{"compound": "F6KNb (102)", "space_group": "P42/mcm", "method": "r2SCAN", "ionisation energy [eV]": 9.95}
{"compound": "AlGaSb (Al fraction 0.5)/AlAsSb (Sb fraction 0.9375) heterojunction on Al0.5Ga0.5Sb(001)", "method": "HSE06 + spin-orbit coupling", "conduction-band edge of AlAs0.0625Sb0.9375 above that of Al0.5Ga0.5Sb [eV]": 0.0635, "valence-band edge of Al0.5Ga0.5Sb above that of AlAs0.0625Sb0.9375 [eV]": 0.265, "calculated band gap of Al0.5Ga0.5Sb [eV]": 1.19, "calculated band gap of AlAs0.0625Sb0.9375 [eV]": 1.52}